DFT results

Compound & Space group & Theory & ΔH$_{f}$ [eV/atom] \\
\hline
Mg$_{2}$AgHg$_{3}$ & R$\bar{3}$m & PET-MAD-S 1.6 (machine-learned potential) & 0.04 \\
LaAlSi & I4$_{1}$md & r2SCAN meta-GGA & -0.75 \\